Simulation summary

compound & symmetry & system & functional & remark & result \\
\hline
Si(111), with one H on each top Si atom & - & etch step (*Si)SiI3 + HI(g) → *SiH + SiI4(g) (HI breaking the last Si-Si back bond; once the site has reacted with 2 HI), 1.15 nm² cell & HSE06-D3(BJ)//r2SCAN+rVV10 & its k-points omit Γ, so the gap may be too wide & theoretical E_g of the thin slab before reaction, surface states included 1.83 eV; slab valence band maximum (VBM) including surface states, relative to vacuum, before reaction -5.66 eV; slab LUMO energy vs. vacuum before the reaction step -3.83 eV \\
rutile SnO₂ & - & Oᵢ, spin-polarized, total moment 1 μB at charge state +1 and 0 μB at charge state 0 & HSE06 & such energies were too low in their lab check & photon energy of vertical emission on electron capture at charge +1, if radiative 0.23 eV; vertical excitation energy from the VBM to the defect level, initial charge state +1 2.63 eV \\
missing O atom near the interface of a GeO₂ film on Ge(001) & - & within a-GeO₂, 2.7 Å beyond interface 1, first shell of 2 Ge & r2SCAN & one site in one model; one charge is only metastable; includes a wider rearrangement of the stack; its rebonding leaves an atom further out short of a bond; not converged with the cell's size; the same calculation in HSE06 missed its lab check & defect level (0/-2) above E_V of germanium 0.37 eV \\
AlCl₃* → AlCl₂* + Cl* on Mo(110) & - & - & rev-vdW-DF2 & this method puts whole depositions too far uphill & reaction energy at infinite separation of the adsorbed species -0.49 eV \\
α-quartz SiO₂ & - & Zr_Si-Zr_Si complex, total magnetization (μB): 0 for q = 0, 1 for q = -1, metastable minimum for q = -1 & HSE06 & the same atoms are lower as another defect; the pair isn't bound at some charges; from an extrapolated curve; such values missed their lab check & reorganisation energy λ for q = -1, starting at the q = 0 equilibrium geometry 1.08 eV \\
Ga dangling-bond centre with two As and one O neighbours near the interface of Al₂O₃ and cation-terminated In₀.₅Ga₀.₅As(001) & - & 0.5 Å into the In0.5Ga0.5As from interface 1, the upper cation-terminated (001) face of In0.5Ga0.5As against Al2O3, total charge 0, reaction: among the atoms of Ga-H + HCl, a step that breaks Cl-H and forms In-Cl, Al-O and H-H & HISS & one path at one site in one model; the H2 is bound to the site; an end point may not be fully relaxed; not checked against measurements & E(initial) w.r.t. isolated passivated site (q = 0) + gas-phase HCl 0.26 eV \\
baddeleyite-type HfO₂ & - & Sr_Hf-S_O complex, q = 0, 3-fold coordinated O site, host O–Hf bond lengths 2.04–2.14 Å & r2SCAN & such values missed their lab check & O 1s E_B(defective) − E_B(pristine) in the initial-state picture for an atom 4.3 Å from the defect centre 0.43 eV; O 1s E_B(defective) − E_B(pristine) in the initial-state picture for an atom 4.8 Å from the defect centre 0.38 eV \\
monoclinic ZrO2 & P21/c & F on O's site next to Mg on Zr's site, charge 0, spin 1/2, on the O site with 3 Zr at a mean 2.09 Å, about C1 symmetry, nucleus: O with 3 Zr at 2.05 to 2.21 Å, 2.66 Å from the atom with the most spin & DD-PBE0 on HSE06 geometries & this charge is never the stable one & isotropic part of the ¹⁷O hyperfine tensor -12.6 MHz; axial component of the ¹⁷O hyperfine tensor, (A∥ − A_iso)/2 -11.1 MHz; C_Q(¹⁷O) -1.45 MHz; Voronoi atomic spin population ρ 0.064 electrons \\